{"compound": "Ir(111) slab with a p(2×2) array of O adatoms in threefold fcc positions (¼ monolayer)", "system": "surface Ir atom (bonded to 9 Ir, and to Ta of the adsorbate; 1.2 Å below the adsorbate-free surface's top heavy atom) beside reacted TaCl5 (split into Cl4Ta (on Ir and O) and Cl (on Ir)), surface coverage 0.98 nm⁻²", "method": "RPBE ΔSCF on r2SCAN+rVV10 geometries", "remark": "its lab check passed, but had no case like this; other products may be lower", "Ir 4f7/2 BE (vs. EF, one-point calibration to experiment) [eV]": 60.49, "ΔEB(Ir 4f7/2) relative to the substrate line [eV]": -0.32}